With r2SCAN meta-GGA, we obtain for K2CuNbO3Te in P4/nmm a bulk modulus of 60 GPa.
Calculations on CuAsSe in Pbcn with r2SCAN meta-GGA yield a bulk modulus of 68 GPa.
With r2SCAN meta-GGA, we obtain for hexagonal Re$_{3}$Co in P6$_{3}$/mmc, hexagonal a bulk modulus of 353 GPa.
Calculations on W14Os3Ir15 in P1 with r2SCAN meta-GGA yield a bulk modulus of 366 GPa.
With r2SCAN meta-GGA, we obtain for monoclinic MnIr$_{4}$ in P2$_{1}$/c, monoclinic a bulk modulus of 298 GPa.
With r2SCAN meta-GGA, we obtain for tetragonal Ni$_{2}$CuH$_{3}$ in I4/mmm, tetragonal a bulk modulus of 194 GPa.
With r2SCAN meta-GGA, we obtain for AlW6N9 in P63/mcm a bulk modulus of 261 GPa.
Calculations on Cs4B5C25 in Amm2 with r2SCAN meta-GGA yield a bulk modulus of 98 GPa.
Calculations on monoclinic Sc$_{5}$HfN$_{5}$ in C2/m, monoclinic with r2SCAN+rVV10 yield a bulk modulus of 196 GPa.
With r2SCAN meta-GGA, we obtain for monoclinic Be$_{2}$Ga$_{2}$Al$_{4}$O$_{11}$ in C2/c, monoclinic a bulk modulus of 196 GPa.
Calculations on rhombohedral PbNi$_{37}$O$_{38}$ in R$\bar{3}$, rhombohedral with r2SCAN+U yield a bulk modulus of 205 GPa.
Calculations on orthorhombic Sc$_{2}$Zr$_{17}$Cu$_{6}$Ga$_{3}$Si$_{25}$S$_{4}$ in Amm2, orthorhombic with DFT-LDA yield a bulk modulus of 133 GPa.
Calculations on hexagonal Hf$_{5}$AgSn$_{3}$ in P6$_{3}$/mcm, hexagonal with r2SCAN meta-GGA yield a bulk modulus of 124 GPa.
Calculations on LiMnPO4 in Pnma with r2SCAN+U yield a bulk modulus of 92 GPa.
With r2SCAN meta-GGA, we obtain for tetragonal NbCoAl in P4$_{1}$22, tetragonal a bulk modulus of 174 GPa.
With r2SCAN+rVV10, we obtain for cubic Sb(SO$_{4}$)F$_{3}$ in P2$_{1}$3, cubic a bulk modulus of 7 GPa.
With r2SCAN+rVV10, we obtain for hexagonal NaSrSb in P$\bar{6}$2m, hexagonal a bulk modulus of 33 GPa.
With r2SCAN meta-GGA, we obtain for monoclinic CuAlF$_{4}$ in P2$_{1}$/c, monoclinic a bulk modulus of 31 GPa.
Calculations on RhTe2 in C2/m with r2SCAN+rVV10 yield a bulk modulus of 90 GPa.
With r2SCAN meta-GGA, we obtain for hexagonal La$_{5}$Co$_{12}$Al$_{54}$ in P6/mmm, hexagonal a bulk modulus of 98 GPa.
With r2SCAN meta-GGA, we obtain for triclinic RbCa$_{2}$Th$_{2}$Ti$_{4}$VO$_{16}$ in P$\bar{1}$, triclinic a bulk modulus of 114 GPa.
Calculations on monoclinic Rb$_{5}$SiO$_{4}$(OH) in C2/m, monoclinic with r2SCAN meta-GGA yield a bulk modulus of 33 GPa.
Calculations on tetragonal Ru$_{4}$ZnAl$_{2}$Sn in P4/mmm, tetragonal with r2SCAN+rVV10 yield a bulk modulus of 218 GPa.
Calculations on Cs2ZrO3 in Cmcm with r2SCAN meta-GGA yield a bulk modulus of 47 GPa.